At the harmonic transition-state theory on r2SCAN+rVV10//rev-vdW-DF2 level, the reaction Ni(iPr-amd)2* → Ni(CH3CH(CH3)NC(CH3)NC(CH3)CH3)(iPr-amd)* + H* on Al/Ni-terminated NiAl(110) precovered with 4.9 C2H5 per nm² (1.64 nm² cell, iPr-amd: N,N'-diisopropylacetamidinate) (remark: the same calculation in rev-vdW-DF2 missed its lab check on clean surfaces' barriers; the barrier may be too high, as the path starts above the reactants' lowest state; may be too fast, as any rise to the separated fragments isn't counted) shows a log10 of the forward rate constant in s⁻¹ (200 °C) of -3.3, a log10 of the forward rate constant in s⁻¹ (300 °C) of -0.6, a log10 of the forward rate constant in s⁻¹ (400 °C) of 1.3 and a log10 of the reaction probability per collision from the gas (300 °C, if the layer doesn't block it) of -11.5.
According to PBEsol on HSE06 geometries, a Ga–Be defect pair (Ga_{Si}–Be_{Si}) in 4H-silicon carbide (4H polytype, charge 0, spin 1/2, on the hexagonal site of Si and the hexagonal site of Si, about C1 symmetry, nucleus: Si with 4 C at 1.85 to 1.91 Å, 1.87 Å from the atom with the most spin) (remark: not fully relaxed; probably depends on the cell's size; the isotropic part lacks core polarization) has an isotropic ²⁹Si hyperfine coupling a of 7.78 MHz and an axial ²⁹Si hyperfine coupling b (A∥ = a + 2b) of -0.59 MHz.
According to harmonic transition-state theory on optB88-vdW//rev-vdW-DF2, the Hf(NH2)Cl2*-to-Hf(HCl)(NH)Cl* step over the Hf/N-terminated HfN(100) facet (remark: the same calculation in rev-vdW-DF2 missed its lab check on barriers; the path's real top is probably higher; only an estimate, as no saddle converged) has a log10 of the forward rate constant in s⁻¹ (200 °C) of -7.6, a log10 of the forward rate constant in s⁻¹ (300 °C) of -3.6, a log10 of the forward rate constant in s⁻¹ (400 °C) of -0.8 and a log10 of the backward rate constant in s⁻¹ (300 °C) of 12.7.
At the DFT (r2SCAN) level, Fe_Ga at the Ga core of the Lomer edge dislocation in cubic gallium arsenide (GaAs) (space group F-43m) (Burgers vector 1/2⟨110⟩, line along ⟨110⟩, glide plane (001), core structure: 5/7 ring, one defect per 16.0 Å of line) (remark: not checked against measurements; includes the potential of a charged line, which depends on the cell; the crystal between the cell's cores is strongly sheared) shows a transition level above the bulk valence band (+1/0, at the core) of 0.29 eV.
At the RPBE//r2SCAN+rVV10 level, the etch step HF(g) → F (on 3 Zn) + H (on 1 O), with the surface's O-Zn parted (HF splitting its H-F bond, starting over Zn and O) on wurtzite-structure ZnO(10-10) fluorinated with 11.9 F/nm² (1.34 nm² surface cell) (remark: not checked against measurements; other bonds change too; the surface is metastable, as it has a lower form) shows an energy of the same dissociation (from the separated reactants to its lowest product found, which may be bonded otherwise than in the equation) of -0.28 eV.
According to RPBE on rescaled rev-vdW-DF2 geometries, migration of atomic nitrogen into the Rh(211) stepped surface (weakest-bound of 7 N adatoms per supercell (9.9 atoms/nm²), from its preferred subsurface site in the top 2.15 Å to its preferred site 2.15 to 4.3 Å below the surface, others still adsorbed) (remark: not checked against measurements; a whole plane shifted sideways, so it may depend on the slab's size) has an overall barrier (without zero-point energy) of 1.10 eV.
According to HSE06 + one-dimensional multiphonon theory, Fe on the Ti site in anatase (titanium dioxide) (spin magnetic moments of 4 and 3 μB in charge states +2 and +1, respectively) (remark: the same atoms are lower as another defect; the spin is unsure; the carrier changes its orbital on the way; the host also self-traps holes; from an extrapolated curve; such values missed their lab check badly, and real capture can be far faster) has a direct multiphonon capture cross-section at 300 K (hole capture at charge +1) of 1.8e-15 cm², a direct multiphonon capture cross-section at 150 K (hole capture at charge +1) of 1.2e-15 cm², a direct multiphonon capture cross-section at 450 K (hole capture at charge +1) of 2e-15 cm², a direct multiphonon capture coefficient at 300 K (hole capture at charge +1) of 1.7e-08 cm³/s and an activation energy of the capture cross-section near 300 K (hole capture at charge +1) of 0.01 eV.
According to LAK on r2SCAN geometries, an O atom (bonded to 4 Zn at 1.95 to 2.05 Å) in amorphous In-Zn-O with In:Zn = 1:5 (pristine, quenched model 5) (remark: such values missed their lab check; a learned potential made the glass) has a quadrupole coupling C_Q of ¹⁷O of -1.91 MHz.